Simulation summary

compound; case; theory; remark; result
Re diffusion along the Σ11 (113)[1-10] symmetric tilt grain boundary in fcc Rh; -; PBEsol; "the same calculation in r2SCAN missed its lab check; not relaxed in its magnetic state"; segregation energy from its most stable site in bulk Rh (negative if bound) -0.02 eV
amorphous In2O3; "H atom (neighbours In at 1.90 Å (which has 5 O), In at 1.96 Å (4 O); nearest O at 2.46 and 2.52 Å) at interstitial H (charge -1; as H on metal; nearest metals In at 1.9 Å, In at 2.0 Å, In at 2.9 Å, In at 3.3 Å and In at 3.4 Å)"; HSE06 on r²SCAN geometries; "such values missed their lab check, which had only other elements; a learned potential made the glass; the structure isn't a minimum in HSE06; usually not the lowest form at this charge"; "quadrupole coupling C_Q of ²H 0.039 MHz; field-gradient asymmetry η 0.59"